Simulation summary

La<sub>4</sub>IrSe<sub>2</sub>S (P2/m, No. 10), neutral Se<sub>S</sub> defect, supercell of 32 atoms
functional: GGA-PBEsol
mean density of states in a window of roughly ±0.4 eV centred on E<sub>F</sub>: 0.691 states/eV per atom

Co<sub>5</sub>Ni<sub>2</sub>Ga (Amm2, No. 38)
functional: r2SCAN+rVV10
mean density of states in a window of roughly ±0.4 eV centred on E<sub>F</sub>: 0.790 states/eV per atom
degree of spin polarisation around E<sub>F</sub>: -60.45 %
largest local spin magnetic moment μ<sub>spin</sub>: 1.981 μB

Co<sub>4</sub>Pd<sub>4</sub>PtNi<sub>4</sub> (I4/m, No. 87)
functional: GGA-PBEsol
mean density of states in a window of roughly ±0.4 eV centred on E<sub>F</sub>: 1.214 states/eV per atom
degree of spin polarisation around E<sub>F</sub>: -63.95 %
largest local spin magnetic moment μ<sub>spin</sub>: 1.871 μB
ΔE<sub>mix</sub> vs. I4/m Co<sub>4</sub>Pt<sub>5</sub>Ni<sub>4</sub> and I4/m Co<sub>4</sub>Pd<sub>5</sub>Ni<sub>4</sub>: 9.891 meV atom⁻¹

ZrTiTe4 (P2/m), neutral Ti vacancy, 48-atom cell
functional: mBEEF
mean density of states in a window of roughly ±0.4 eV centred on E<sub>F</sub>: 0.369 states/eV per atom